Calculated properties

Calculations on LaTiAu$_2$Zn [I$\bar{4}$m2, No. 119] with r²SCAN yield a volumetric mass density of 10.14 g/cc, a mean distance to the closest neighbouring atom of 2.786 Å, a lattice parameter a of 4.134 Å, a c lattice constant of 12.39 Å and a mean bond length between the Au site and its 5 nearest neighbours of 2.699 Å.
Calculations on Bi$_2$Sb$_4$O$_8$S [P$\bar{1}$, No. 2] with DD-r2SCANH+SOC yield a calculated band-gap energy of 3.37 eV.
Calculations on AuBiS2 [R-3m] with PBEsol yield a frequency of the lowest Γ-point optical mode (negative values denote imaginary frequencies) of 42.88 cm^-1, an average high-frequency dielectric constant of 9.936 and a long-wavelength refractive index n$_∞$ averaged over polarisation directions of 3.152.
With PBEsol, we obtain for InGa3P2As2 [P3m1] (remark: doubtful) a c-axis phonon thermal conductivity κ$_{ph}$ at T = 300 K of 10.12 W m-1 K-1.
With r²SCAN, we obtain for TaCoRh [C2/m, No. 12] ((001)-plane biaxial strain: -1.5%, cell clamped out of plane) a frequency of the lowest Γ-point optical mode (negative values denote imaginary frequencies) of 115.7 cm^-1.
With optB88-vdW, we obtain for Nb$_2$W$_3$Mo$_4$ [P$\bar{3}$m1, No. 164] an average DOS within approximately ±0.2 eV of the Fermi level of 0.517 states/eV per atom.
Calculations on Sr5MgO6 [C2/m] (+2% biaxial strain in the (100) plane) with r²SCAN yield a frequency of the lowest Γ-point optical mode (negative values denote imaginary frequencies) of -121.3 cm^-1, an average high-frequency dielectric constant of 3.530 and a long-wavelength refractive index n$_∞$ averaged over polarisation directions of 1.879.
Calculations on NiGaP [F$\bar{4}$3m, No. 216] with SOGGA11 yield a formation energy per atom of -0.33 eV/atom.
Calculations on W$_2$IrRh [I4/mmm, No. 139] with r²SCAN yield a lattice parameter a of 3.888 Å, a c lattice constant of 7.806 Å, a volumetric mass density of 18.65 g/cc and a mean distance to the closest neighbouring atom of 2.749 Å.
Calculations on TiPtTe$_4$ [P$\bar{3}$m1, No. 164] with r2SCAN+D3(BJ) yield a volume of 26.5 A^3/atom.
With PBEsol, we obtain for Cs$_2$InSb [Amm2, No. 38] a polycrystalline shear modulus in the Voigt-Reuss-Hill approximation of 4.79 GPa, a Hill-averaged Young's modulus of 12.79 GPa, a Voigt-Reuss-Hill Poisson ratio ν$_{VRH}$ of 0.335, a v$_L$ (polycrystal) of 2.083 km s⁻¹ and a transverse elastic wave velocity in the polycrystal of 1.037 km s⁻¹.
With PBEsol, we obtain for CaS3 [P-421m] a formation energy per atom of -1.02 eV/atom.
Calculations on NaCdBi [F$\bar{4}$3m, No. 216] with HSE06 yield a volume of 30.1 A^3/atom.
With r2SCAN+SOC, we obtain for Ag$_2$Pd$_3$Zn [P4/mmm, No. 123] a formation energy per atom of -0.28 eV/atom.
Calculations on LaCN2F [P21/m] with PBEsol yield a volume of 13.1 A^3/atom.
Calculations on Pb$_6$HfO$_8$ [Fm$\bar{3}$m, No. 225] with SevenNet-0 (machine-learned potential) yield a v$_L$ (polycrystal) of 3.649 km s⁻¹, a transverse elastic wave velocity in the polycrystal of 1.865 km s⁻¹ and a Debye temperature (elastic) of 234.8 K.